DFT results

Q: What does LDA give for monoclinic Hf$_{0.5}$Zr$_{0.5}$O$_{2}$ (P21/c) with La on 6.25% of its metal sites, 1.56% of its O sites vacant as charge compensation and an extra 3.12% vacant without it (no applied stress, one SQS realization with cell contents Hf$_{15}$Zr$_{15}$La$_{2}$O$_{61}$) (remark: not checked against measurements)?
A: The shortest edge of the pseudocubic cell is 5.071 Å, the middle edge of the pseudocubic cell is 5.196 Å and the longest edge of the pseudocubic cell is 5.217 Å.

Task: estimate the r2SCAN result for Sr-doped antipolar orthorhombic Pbca ZrO$_{2}$ with 3.12% Sr on the cation sites and 1.56% charge-compensating O vacancies on the O sites (on a (001) polar-phase template at +1% epitaxial strain, in its own energetically favored orientation, one Zr$_{31}$SrO$_{63}$ quasirandom configuration) (remark: not checked against measurements).
Answer: shortest edge of the pseudocubic cell 5.024 Å, middle edge of the pseudocubic cell 5.128 Å and longest edge of the pseudocubic cell 5.350 Å

Q: What does LDA give for Bi-doped antipolar orthorhombic Pbca HfO$_{2}$ with 12.5% Bi on the cation sites and 3.12% charge-compensating O vacancies on the O sites (no applied stress, one SQS realization with cell contents Hf$_{28}$Bi$_{4}$O$_{62}$) (remark: not checked against measurements)?
A: The shortest edge of the pseudocubic cell is 5.031 Å, the middle edge of the pseudocubic cell is 5.073 Å and the longest edge of the pseudocubic cell is 5.206 Å.

Task: estimate the PBEsol result for Sc-doped tetragonal (P42/nmc) Hf$_{0.5}$Zr$_{0.5}$O$_{2}$ with Sc on 6.25% of cation sites and compensating vacancies on 1.56% of O sites (on a (111) polar-phase template at +1% epitaxial strain, in its own energetically favored orientation, one Hf$_{15}$Zr$_{15}$Sc$_{2}$O$_{63}$ quasirandom configuration) (remark: not checked against measurements).
Answer: shortest edge of the pseudocubic cell 5.076 Å, middle edge of the pseudocubic cell 5.078 Å and longest edge of the pseudocubic cell 5.177 Å